Calculated properties

Crystal  System  Functional  Remark  KE(defect B)/KE(mode)  Squared amplitude of the normalised mass-weighted eigenvector on one N atom at a distance of 1.57 Å from the defect B  Squared amplitude of the normalised mass-weighted eigenvector on one N atom at a distance of 1.65 Å from the defect B  Fractional contribution of a nearby nitrogen atom to the kinetic energy of the mode (greater of 2 such contributions)  Fraction of the mode's kinetic energy on a nearby N atom (smaller contribution of 2 such atoms)  Squared amplitude of the normalised mass-weighted eigenvector on one N atom at a distance of 1.69 Å from the defect B
gallium nitride (GaN)  B_Ga-Cd_Ga complex, charge -1, C1 symmetry, local vibrational mode: the 2nd highest of 7  DFT-r2SCAN  may lie within the host's longitudinal optical band  0.24  0.20  0.11  0.10  0.07  0.06